Computed values

CdSiSb₂, (110)-cut slab, around 9 Å in thickness, indices relative to the ordered structure's axes, outermost Sb exchanged for As | HISS | calculated VBM–CBM gap 1.09 eV
(110)-oriented Hf₅Mn₄Ga surface in P4/mmm, t_film = 4.5 Å | BLYP | magnetization M 0.76 μ_B/atom
Ba₄C₂N₄Br₂ICl in P1 | HSE06 (remark: doubtful) | hole conductivity effective mass (directional harmonic mean) 2.987 m_0
Sc₃As₂ in Pnma | LDA | N(E) within ~0.4 eV of EF 0.853 states/eV per atom